Simulation summary

We ran r²SCAN on ErAu on 4H-SiC(0001) and found that its interface energy is 1.38 J/m².

When AlN(0001) with a ZrVSi overlayer is calculated with r²SCAN, the interface energy is 1.91 J/m².

When AlN(0001) with a CoSn₂ overlayer is calculated with r²SCAN, the interface energy is 1.84 J/m².

When Ge(100) with an Au₅Sn overlayer is calculated with r²SCAN, the interface energy is 0.35 J/m².

We ran r²SCAN on Ge(100) with an Ag overlayer and found that its interface energy is 0.86 J/m².

We ran r²SCAN on GaN(000-1) with an Ag₃Sn overlayer and found that its interface energy is 1.35 J/m².

We ran r²SCAN on GaAs(100) with a Tm overlayer and found that its interface energy is -3.65 J/m².

When TaIr3 on GaP(001) is calculated with r²SCAN, the interface energy is 0.52 J/m².

We ran r²SCAN on InAlP₂(001) with a WSi₂ overlayer and found that its interface energy is 2.02 J/m².

When Si(100) with a ScGa₂ overlayer is calculated with r²SCAN, the interface energy is 0.70 J/m².

When β-Ga₂O₃(100) with a Pt₃In overlayer is calculated with r²SCAN, the interface energy is 1.58 J/m².

We ran r²SCAN on BAs(110) with a Ta overlayer and found that its interface energy is 0.68 J/m².